DFT results

With rev-vdW-DF2, we obtain for (CH3)3CN* on W(110) (1.78 nm² cell) (remark: the surface itself rearranges; a forced packing, past saturation) a work function (4.5 per nm²) of 3.18 eV, a mean Bader charge per adsorbate (4.5 per nm²) of -0.94 e, a work function (5.1 per nm²) of 3.10 eV and a mean Bader charge per adsorbate (5.1 per nm²) of -0.92 e.

Calculations on gaseous Ga(OH)2⁻ (singlet, anion of: dihydroxogallium) with ωB97X-D3(BJ) yield a shortest Ga-O distance (center to ligand) of 1.894 Å, a longest Ga-O distance (center to ligand) of 1.926 Å and a O-Ga-O angle of 93 degrees.